First-principles data

HfO2 with an interfacial layer of SiO2 on Si0.5Ge0.5(001) strained to match silicon, mean line of the regular Hf atoms inside the amorphous HfO2 in a stack
functional: PBEsol on HSE06 geometries
remark: one small model of the interface; the alloy is an ordered stand-in; the frozen core made Hf's shifts 21% too large in test molecules
standard deviation of the initial-state Hf 4f core-level shift across atoms: 0.19 eV